A Ge_Ga center in beta-GaSe (-0.8% biaxial strain in the (0001) plane, 1/16 doping) was studied in PBE+D3(BJ) (remark: doubtful: the moment doesn't fit the electron count, so bands are partly filled on this k-mesh), where its net spin moment of the cell equals 0.556 μB and its largest spin moment on one atom equals 0.066 μB.

Within GGA-PBEsol, a S_N center (site 6 of 6) in trigonal InGa2Al3N6 in No. 156 (1 of 18 replaced) (remark: doubtful) is found to have a net spin moment of the cell of 0.124 μB and a largest spin moment on one atom of 0.011 μB.

An As_i^{×} center in rhombohedral Al4P3As in No. 160 (48 atoms/cell) was studied in r²SCAN, where its net spin moment of the cell equals 1 μB and its largest spin moment on one atom equals 0.272 μB.

A V_H^{×} center in tetragonal SrHBr in No. 129 (24 atoms/cell) was studied in GGA-PBE, where its net spin moment of the cell equals 1 μB and its largest spin moment on one atom equals 0.037 μB.

Within GGA-PBEsol, Cd substituting for Al in wurtzite AlN in P63mc (1 in 18) is found to have a net spin moment of the cell of 0.999 μB and a largest spin moment on one atom of 0.117 μB.

N substituting for O (site 3 of 5) in MgZn7O8 in Amm2 (6.25% N) was studied in GGA-PBEsol (remark: doubtful: the moment doesn't fit the electron count, so bands are partly filled on this k-mesh), where its net spin moment of the cell equals 0.581 μB and its largest spin moment on one atom equals 0.204 μB.

A H_i^{×} center in rutile-type MnF2 (24 atoms/cell) was studied in r²SCAN (remark: doubtful: the cell's symmetry or starting geometry may have kept it from a lower structure), where its net spin moment of the cell equals 0.041 μB.

Ba substituting for Rb in RbCl in R-3m (under +1% of biaxial strain in the (111) plane, 12.5% Ba) was studied in GGA-PBE (remark: doubtful: the moment doesn't fit the electron count, so bands are partly filled on this k-mesh), where its net spin moment of the cell equals 0.678 μB and its largest spin moment on one atom equals 0.071 μB.

A Ge_Sb center in monoclinic PbSb2O3S3 in No. 8 (1 of 6 replaced) was studied in r²SCAN, where its net spin moment of the cell equals 1 μB and its largest spin moment on one atom equals 0.361 μB.

Within GGA-PBEsol, a V_P^{×} center (site 5 of 6) in trigonal InAl5P6 in No. 156 (48 atoms/cell) (remark: doubtful: the moment doesn't fit the electron count, so bands are partly filled on this k-mesh) is found to have a net spin moment of the cell of 0.540 μB and a largest spin moment on one atom of 0.030 μB.

Within optB88-vdW, a V_Pb^{×} center in antiperovskite Sr3PbO (40 atoms/cell) (remark: doubtful: a missing or small moment may come from starting with too little spin, or none) is found to have a net spin moment of the cell of 0.000 μB and a largest spin moment on one atom of 0.000 μB.

Within GGA-PBE, Pb substituting for Al in Ga3AlO6 in R3 (1 in 4) is found to have a net spin moment of the cell of 0.924 μB and a largest spin moment on one atom of 0.231 μB.

A V_Cs^{×} center in Cs2AgInCl6 double perovskite (30 atoms/cell) was studied in GGA-PBEsol (remark: doubtful), where its net spin moment of the cell equals 0.130 μB and its largest spin moment on one atom equals 0.044 μB.

Within GGA-PBEsol, a V_Sn^{×} center in monoclinic SnSi2O6 in No. 5 (36 atoms/cell) is found to have a net spin moment of the cell of 4 μB and a largest spin moment on one atom of 0.612 μB.

Within GGA-PBEsol, a V_Na^{×} center (site 1 of 2) in low-temperature Na2Ti3Cl8 (26 atoms/cell) (remark: doubtful: two programs disagree under PBEsol) is found to have a net spin moment of the cell of 1.008 μB.

Within GGA-PBEsol, a V_Zn^{×} center in trigonal Mg2ZnO3 in No. 164 (+3% biaxial strain in the (0001) plane (cubic {111}), 24-atom supercell) is found to have a net spin moment of the cell of 2 μB and a largest spin moment on one atom of 0.201 μB.

Within LDA, a V_Al^{×} center in wurtzite AlP (36 atoms/cell) (remark: doubtful: the moment doesn't fit the electron count, so bands are partly filled on this k-mesh) is found to have a net spin moment of the cell of 1.22 μB and a largest spin moment on one atom of 0.599 μB.

Within r²SCAN, an As_S center in wurtzite MgS in No. 186 (doped with 2.78% arsenic) is found to have a net spin moment of the cell of 1.004 μB and a largest spin moment on one atom of 0.327 μB.

Within r²SCAN, an Al_As^{×} center (site 3 of 7) in monoclinic Ga4Al3As7 in No. 8 (42 atoms/cell) (remark: doubtful: the moment doesn't fit the electron count, so bands are partly filled on this k-mesh) is found to have a net spin moment of the cell of 1.475 μB and a largest spin moment on one atom of 0.128 μB.

Within GGA-PBEsol, a F_i^{×} center in trigonal In2AlN3 in No. 156 (36 atoms/cell) (remark: doubtful: the moment doesn't fit the electron count, so bands are partly filled on this k-mesh) is found to have a net spin moment of the cell of 0.750 μB and a largest spin moment on one atom of 0.169 μB.

A neutral N interstitial in Sc3InGaN5 in Cm (30-atom cell) was studied in LDA, where its net spin moment of the cell equals 1 μB and its largest spin moment on one atom equals 0.384 μB.

A neutral Zn-on-Sn antisite in spinel Zn2SnO4 in Fd-3m (28-atom cell) was studied in r²SCAN (remark: doubtful: the moment doesn't fit the electron count, so bands are partly filled on this k-mesh), where its net spin moment of the cell equals 1.171 μB and its largest spin moment on one atom equals 0.136 μB.

Within r2SCAN+D3(BJ), a Zn_Ga center (site 1 of 2) in trigonal InGaSe2 in No. 156 (1 of 8 replaced) (remark: doubtful: the moment doesn't fit the electron count, so bands are partly filled on this k-mesh) is found to have a net spin moment of the cell of 0.556 μB and a largest spin moment on one atom of 0.036 μB.

An Al_Si center in rhombohedral ZnCdGeSiO6 in No. 146 (1 of 4 replaced) was studied in r²SCAN, where its net spin moment of the cell equals 1 μB and its largest spin moment on one atom equals 0.086 μB.

In substituting for Pb in cotunnite (PbCl2) in Pnma (1 in 8) was studied in GGA-PBEsol, where its net spin moment of the cell equals 0.999 μB and its largest spin moment on one atom equals 0.390 μB.

Within HSE, a Sb_S center in a sheet of WSSe (1 of 12 replaced) (remark: doubtful) is found to have a net spin moment of the cell of 1 μB.

Within vdW-DF-cx, a V_Ta^{×} center in orthorhombic Ta2O5 in No. 65 (28 atoms/cell) (remark: doubtful: the moment doesn't fit the electron count, so bands are partly filled on this k-mesh) is found to have a net spin moment of the cell of 2.066 μB and a largest spin moment on one atom of 1.001 μB.

A Sb_Se center (site 1 of 2) in rhombohedral Cd5S3Se2 in No. 160 (doped with 12.5% antimony) was studied in LDA (remark: doubtful: the moment doesn't fit the electron count, so bands are partly filled on this k-mesh), where its net spin moment of the cell equals 0.595 μB and its largest spin moment on one atom equals 0.130 μB.

A Ni_Mn center in tetragonal CaMnAsBi in No. 119 ((001) biaxial strain ε_∥ = +3% (ordered-cell indexing), 1 of 10 sublattice sites) was studied in r2SCAN+rVV10 (remark: doubtful: the moment doesn't fit the electron count, so bands are partly filled on this k-mesh), where its net spin moment of the cell equals 3.349 μB and its largest spin moment on one atom equals 3.995 μB.

Within GGA-PBE, a N_O center in rhombohedral MgZnO2 in No. 166 (1 of 14 replaced) is found to have a net spin moment of the cell of 0.999 μB and a largest spin moment on one atom of 0.330 μB.

Within GGA-PBEsol, a Ti_Ga center in orthorhombic Ga2AlN3 in No. 44 (1 of 10 replaced) (remark: doubtful: the moment doesn't fit the electron count, so bands are partly filled on this k-mesh) is found to have a net spin moment of the cell of 0.631 μB and a largest spin moment on one atom of 0.344 μB.

A Cu_Zr center in orthorhombic HfZrO4 in No. 65 (1 of 4 replaced) was studied in GGA-PBEsol (remark: doubtful: the moment doesn't fit the electron count, so bands are partly filled on this k-mesh), where its net spin moment of the cell equals 0.843 μB and its largest spin moment on one atom equals 0.314 μB.